* BaAgSeF (P4/nmm): hybrid DFT (HSE06) atomic volume 23 A^3/atom